When MnFe2Pd4Pt5 (Pmm2) (+2% uniaxial strain along [010], other dimensions held) is calculated with DFT (PBE), the net moment is 1.10 μB per atom. We ran SevenNet-0 (machine-learned potential) on CuPt-ordered GaInSb2 and found that its energy relative to the P-4m2 order is 3.500 meV/atom. We ran SevenNet-0 (machine-learned potential) on CdMg3O4 (P2/m) and found that its shear modulus (Hill average) is 68.05 GPa, its Young's modulus (Hill average) is 176.8 GPa, its Poisson's ratio (Hill average) is 0.299, its longitudinal speed of sound in a polycrystal is 7.027 km/s, its transverse speed of sound in a polycrystal is 3.762 km/s and its elastic Debye temperature is 566.5 K. When nickel monoaluminide (C2/m) is calculated with LDA (VWN), the density of states within about 0.2 eV of the Fermi level is 0.514 states/eV per atom. We ran DFT (PBE) on YLa3O6 (R-3) (-3% biaxial strain in the (0001) plane, other dimensions held) (remark: doubtful) and found that its hole mass (harmonic mean over directions) is 2.540 m_e and its energy relative to the unstrained cell is 28.79 meV/atom. We ran PET-OMat-S (machine-learned potential) on Al4AsPSb2 (P1) and found that its bulk modulus is 59 GPa. We ran rev-vdW-DF2 on GeSiC2 (P-6m2) and found that its volume is 15.1 Å³ per atom. We ran DFT (PBE) on Cd3MgTe4 (Amm2) and found that its density is 5.057 g/cm³, its mean distance to the nearest neighbour is 2.843 Å, its lattice constant a is 4.666 Å, its lattice constant b is 9.319 Å, its lattice constant c is 13.17 Å and its mean distance from the Te site to its 4 nearest neighbours is 2.854 Å.